Computed values

With PET-MAD-S 1.6 (machine-learned potential), we obtain for an antimony-on-niobium substitution (next to 1 C and 5 N) in Ti5Nb3C2N6 [Pm, monoclinic] (1 in 6) a substitution energy of 6.34 eV. Calculations on a 2D slab of In8Te3Se3S2 with hybrid DFT (HSE06) yield a computed band gap of 2.12 eV.